When the (100) surface of AuTe2F (Cm) (ending in F over Te and, on the other side, ending in Te over Au) is calculated with r2SCAN+rVV10, the mean specific surface energy is 0.29 J/m^2, the cleavage energy is 35.9 meV/Å² and the mean direction-averaged surface stress (tensile positive) is 0.1 N/m.

When the (011) surface plane of orthorhombic Mo2Ir3B5 (Imm2, No. 44) (Mo-terminated, with B, Ir, B, Mo and B beneath and, on the other side, Ir-terminated, with B, B, Ir and B beneath) is calculated with r²SCAN, the mean specific surface energy is 3.23 J/m^2 and the mean direction-averaged surface stress (tensile positive) is 0.8 N/m.

When the (001) surface of CaIn (I4/mmm) (ending in 4 In over Ca and, on the other side, ending in Ca over 2 Ca) is calculated with r²SCAN, the mean specific surface energy is 0.96 J/m^2 and the mean direction-averaged surface stress (tensile positive) is -0.1 N/m.

We ran r²SCAN on the (10-11) surface plane of hexagonal BaPd3Cu2 (P6/mmm, No. 191) (terminated by a half layer of Cu, with Pd beneath and, on the other side, terminated by a half layer of Cu, with BaPd2 beneath) and found that its mean specific surface energy is 1.34 J/m^2 and its mean direction-averaged surface stress (tensile positive) is 1.1 N/m.

When the (011) surface of TiRu7O16 (Immm) (ending in O over RuO2, O, Ru, O, RuO2, O, Ru and O and, on the other side, ending in Ru over O and TiO2) is calculated with r²SCAN, the mean specific surface energy is 1.68 J/m^2 and the mean direction-averaged surface stress (tensile positive) is 0.4 N/m.

When the (100) surface of Y5Mg24 (I-43m) (ending in Y over 2 Mg and, on the other side, ending in 2 Mg over 4 Mg) is calculated with r²SCAN, the mean specific surface energy is 0.89 J/m^2 and the mean direction-averaged surface stress (tensile positive) is 0.4 N/m.

We ran r²SCAN on the (051) surface of Cu2SnO3 (Imm2) (ending in O (out of SnO) over Cu and, on the other side, ending in Sn (out of SnO) over O) and found that its mean specific surface energy is 0.50 J/m^2 and its mean direction-averaged surface stress (tensile positive) is 0.4 N/m.

We ran r²SCAN on the (01-12) surface of Sc4RhPt2Zn (R-3m) (ending in half a plane of RhZn over 2 Sc) and found that its mean specific surface energy is 1.53 J/m^2 and its mean direction-averaged surface stress (tensile positive) is 1.9 N/m.

When the (110) surface plane of monoclinic Li3TiF6 (C2/c, No. 15) (terminated by F (out of 4 F), with Li beneath and, on the other side, terminated by 3 F (out of 4 F), with 2 F beneath) is calculated with r2SCAN+U, the mean specific surface energy is 0.67 J/m^2, the filled surface-state position with respect to the VB maximum is 0.44 eV, the depth of empty surface states below the conduction band minimum is 0.33 eV and the mean direction-averaged surface stress (tensile positive) is 0.2 N/m.

We ran r²SCAN on the (01-12) surface plane of rhombohedral K8Na3Tl13 (R-3m, No. 166) (terminated by 2 Na, with K beneath and, on the other side, K-terminated, with Tl beneath) and found that its mean specific surface energy is 0.33 J/m^2 and its mean direction-averaged surface stress (tensile positive) is 0.2 N/m.

When the (110) surface of LaSi2P6 (Cmc21) (ending in 2 P over LaSiP and, on the other side, ending in P over 2 P) is calculated with r²SCAN, the mean specific surface energy is 0.93 J/m^2 and the mean direction-averaged surface stress (tensile positive) is 0.8 N/m.

We ran r²SCAN on the (010) surface plane of monoclinic PdAuF4 (C2/c, No. 15) (terminated by 2 F, with 2 Au beneath and, on the other side, Pd-terminated, with 2 F beneath) and found that its mean specific surface energy is 0.45 J/m^2 and its mean direction-averaged surface stress (tensile positive) is -0.1 N/m.

When the (101) surface of TbIrSi3 (I4mm) (ending in half a plane of Tb over Si) is calculated with r²SCAN, the mean specific surface energy is 1.45 J/m^2 and the mean direction-averaged surface stress (tensile positive) is 1.5 N/m.

When the (331) surface plane of delta-TaN (Fm-3m, No. 225) (N-terminated, with Ta beneath and, on the other side, Ta-terminated, with N beneath) is calculated with r²SCAN, the mean specific surface energy is 1.79 J/m^2 and the mean direction-averaged surface stress (tensile positive) is 1.4 N/m.

We ran r²SCAN on the (112) surface plane of orthorhombic CdAsP (I2_12_12_1, No. 24) (Cd-terminated, with As, As, Cd and P beneath and, on the other side, P-terminated, with P and Cd beneath) and found that its mean specific surface energy is 0.58 J/m^2 and its mean direction-averaged surface stress (tensile positive) is 0.8 N/m.

When the (100) surface of Heusler Pd2ZrAl (Fm-3m) (ending in 2 Pd over ZrAl and, on the other side, ending in ZrAl over 2 Pd) is calculated with r²SCAN, the mean specific surface energy is 1.88 J/m^2 and the mean direction-averaged surface stress (tensile positive) is 2.7 N/m.